Calculations on Si: the Si(001) surface with 2 P and 4 H added, structure 24c4f8 with PBEsol yield an E − E_start of -0.42 eV.